half-Heusler ZrPdPb was studied in DFT-r2SCAN, where its theoretical band gap equals 0.44 eV.
Pt₇SnGe₂ (I4/mmm) was studied in DFT-HSE06, where its theoretical band gap equals 0.00 eV.
Within DFT-HSE06, CaMnTe2 (P-3m1) is found to have a theoretical band gap of 1.87 eV.
C₁₄H₁₀N₂O (P2₁) was studied in DFT-HSE06, where its theoretical band gap equals 2.96 eV.
Within DFT-HSE06, Li₄MnSn₂Se₇ (Cc) is found to have a theoretical band gap of 2.49 eV.
Within DFT-HSE06, Y₄N₃S (P6₃/mmc) is found to have a theoretical band gap of 0.00 eV.
Within DFT-HSE06, RbK2CoH6 (Fm-3m) is found to have a theoretical band gap of 4.58 eV.
KBr₂F₈ (C2/m) was studied in DFT-HSE06, where its theoretical band gap equals 1.30 eV.
GdRuAsO (P4/nmm) was studied in DFT-HSE06, where its theoretical band gap equals 0.00 eV.
double perovskite Ba₂YOsO₆ was studied in DFT-HSE06, where its theoretical band gap equals 1.90 eV.
Within DFT-r2SCAN, CrCo5Al6 (Cmmm) is found to have a theoretical band gap of 0.00 eV.
YCu₆O₈ (Fm3̄m) was studied in DFT-HSE06, where its theoretical band gap equals 0.00 eV.
YPt₈P₂ (C2/m) was studied in DFT-r2SCAN, where its theoretical band gap equals 0.00 eV.
Within DFT-HSE06, C₁₀H₁₄N₈O₂ (P1̄) is found to have a theoretical band gap of 2.24 eV.
Within DFT-r2SCAN, YGaAl2 (Cmcm) is found to have a theoretical band gap of 0.00 eV.
NaV5Br12 (P1) was studied in DFT-HSE06, where its theoretical band gap equals 1.34 eV.